Calculated properties

AgGaSeTe (R3m)
functional: rev-vdW-DF2
remark: doubtful: it includes the strain energy of another functional's geometry
formation energy: -0.02 eV/atom

AgB4C4Ga (P2/m, #10)
functional: PET-MAD-S 1.6 (machine-learned potential)
formation energy: 0.13 eV/atom